Calculations on RuNi2Cu (R3m) with r2SCAN+rVV10 yield an energy of formation of 0.17 eV/atom.

With r2SCAN+SOC, we obtain for hexagonal Hf₂TiAl₃ (P6₃/mmc) (remark: doubtful: it includes the strain energy of another functional's geometry) an energy of formation of -0.43 eV/atom.

With BEEF-vdW, we obtain for hexagonal Hf₆GaSb₂ (P6̄2m) an energy of formation of -0.45 eV/atom.

Calculations on CsTl2NbSe4 (I-42m) with PET-OMat-S (machine-learned potential) yield an energy of formation of -0.79 eV/atom.

Calculations on rhombohedral BaPt₃ (R3̄m) with GGA-PBEsol yield an energy of formation of -0.57 eV/atom.

With HSE, we obtain for trigonal TlSbTeO₆ (P312) an energy of formation of -1.11 eV/atom.

Calculations on monoclinic ordered FeSi₀.₇₅Ge₁.₂₅ (C2) with optPBE-vdW yield an energy of formation of -0.04 eV/atom.

With MACE-MPA-0 (machine-learned potential), we obtain for rhombohedral Sn₂O₃ (ditin trioxide) (R3̄) (remark: doubtful: it includes the strain energy of another functional's geometry) an energy of formation of -1.64 eV/atom.

With BEEF-vdW, we obtain for cubic Mg₄Nb₄Fe₃RuNi₄ (P4̄3m) an energy of formation of -0.05 eV/atom.

With rev-vdW-DF2, we obtain for orthorhombic Sc₃RhGaAl₂Sn₂ (Amm2) (remark: doubtful: it includes the strain energy of another functional's geometry) an energy of formation of -0.66 eV/atom.

With SevenNet-0+D3(BJ) (machine-learned potential), we obtain for orthorhombic KAgCO₃ (silver potassium carbonate) (Ibca) an energy of formation of -1.38 eV/atom.

Calculations on trigonal HfTi₂MoN₄ (P3̄m1) with optB88-vdW (remark: doubtful: it includes the strain energy of another functional's geometry) yield an energy of formation of -1.43 eV/atom.

With GGA-PBEsol, we obtain for Lu2Ge2O7 (C2/m) an energy of formation of -2.63 eV/atom.

With PET-OMat-S (machine-learned potential), we obtain for Hg3Zn2S5 (Cm) an energy of formation of -0.39 eV/atom.

Calculations on monoclinic Ag₄CdGe₂S₇ (Cc) with r2SCAN+rVV10 yield an energy of formation of -0.42 eV/atom.

Calculations on orthorhombic Mg₂TiCuZn₂CdSi₂ (Amm2) with PET-MAD-S 1.6 (machine-learned potential) yield an energy of formation of -0.15 eV/atom.

Calculations on Y3PdZn3Ge2 (P-62m) with r²SCAN yield an energy of formation of -0.82 eV/atom.

Calculations on tetragonal ZrNbMo₂Cr₄C₄ (I4mm) with OFR2 (remark: doubtful: it includes the strain energy of another functional's geometry) yield an energy of formation of -0.23 eV/atom.

Calculations on orthorhombic Hf₂Fe₂Ir₄Co₃NiGa₄ (Fmm2) with MACE-MPA-0 (machine-learned potential) yield an energy of formation of -0.44 eV/atom.

With AM05, we obtain for orthorhombic Mn₄Cr₃Ru (Pmmm) (remark: doubtful: it includes the strain energy of another functional's geometry) an energy of formation of 0.09 eV/atom.

Calculations on tetragonal BeCu₂Br₄ (I4̄2m) with PET-MAD-S 1.6 (machine-learned potential) yield an energy of formation of -0.79 eV/atom.

With rev-vdW-DF2, we obtain for trigonal TaNb₂VC₂ (P3m1) (remark: doubtful: it includes the strain energy of another functional's geometry) an energy of formation of -0.53 eV/atom.

With HSE, we obtain for rhombohedral Ca₄RhAu₃ (R3̄m) (remark: doubtful: it includes the strain energy of another functional's geometry) an energy of formation of -0.63 eV/atom.

Calculations on monoclinic Co₅NiB₂ (C2) with HSE (remark: doubtful: it includes the strain energy of another functional's geometry) yield an energy of formation of -0.13 eV/atom.

With r²SCAN, we obtain for HfZr2Se2Te4 (Cm) (remark: doubtful: it includes the strain energy of another functional's geometry) an energy of formation of -1.21 eV/atom.

With r2SCAN+rVV10, we obtain for monoclinic HfTaNiSi₂ (C2/m) (remark: doubtful: it includes the strain energy of another functional's geometry) an energy of formation of -0.79 eV/atom.

With r²SCAN, we obtain for Fe2Pt2PdNi2 (C2/m) an energy of formation of -0.18 eV/atom.

With MACE-MPA-0+D3(BJ) (machine-learned potential), we obtain for InGaS2 (C2/m) an energy of formation of -0.65 eV/atom.

Calculations on hexagonal CsPo (P6₃/mmc) with HSE (remark: doubtful: it includes the strain energy of another functional's geometry) yield an energy of formation of -0.89 eV/atom.

Calculations on orthorhombic Hf₂Ag₅Au₃ (Amm2) with HSE yield an energy of formation of -0.08 eV/atom.

Calculations on Ca3Zn4 (Immm) with r2SCAN+rVV10 yield an energy of formation of -0.24 eV/atom.

With HSE, we obtain for tetragonal TiAu₂Cu (P4/mmm) (remark: doubtful: it includes the strain energy of another functional's geometry) an energy of formation of -0.28 eV/atom.